Q: What does DFT-PBEsol give for WO3 (P6/m)?
A: The weighted surface energy of the Wulff shape is 0.54 J m⁻², the dominant facet family's share of the equilibrium crystal shape (ECS) area is 72 %, the equilibrium morphology flatness is 1, the Wulff shape elongation is 1.96, the sphericity Ψ of the equilibrium particle shape is 0.87 and the formation energy E_f of 5 nm NPs is -2.132 eV atom⁻¹.

Q: What does DFT-r2SCAN give for ZnBeTe2 (I-42d)?
A: The volume is 25.4 Å³ per atom.

Task: estimate the r2SCAN+rVV10 result for a PtRuP8F24(11-23) slab (R3m, no. 160).
Answer: E_surf 0.10 J m⁻²

Task: estimate the r2SCAN+rVV10 result for the (010) surface of LaZn2AlSi (Imm2).
Answer: work function Φ 3.76 eV